First-principles data

r2SCAN on r2SCAN+rVV10 geometries run on amorphous InGaZnO4, reaction In-O + H2S → In-SH + H-O of one molecule with one In-O bond, at one 2.09 Å bond picked for a low transition state, with the attacked In bonded to 5 O, and the leaving O to 1 Zn and 2 In at angles of 93° and 132° to the bond (remark: not checked against measurements; a learned potential made the glass; other bonds change too; the search is unsure in glasses with a metal; includes a lasting rearrangement of the glass) finished: energy of the molecule beside the bond before it reacts (relative to the free gas and the empty glass) = 1.52 eV
r2SCAN on r2SCAN+rVV10 geometries run on hydrogenated amorphous silicon-carbon alloy (a-SiC:H) with 42 at.% H (model composition Si40C44H60), reaction Si-Si + CH3OH → Si-OCH3 + H-Si of one molecule with one Si-Si bond, cleaving one typical 2.47 Å bond, attacked Si center with 3 C and 1 Si ligands, leaving Si with 3 C and 1 Si, angles to the bond at the leaving atom 94°, 119° and 126° (remark: not checked against measurements; the glass is a bond-switching model) finished: energy of the molecule beside the bond before it reacts (relative to the free gas and the empty glass) = 2.40 eV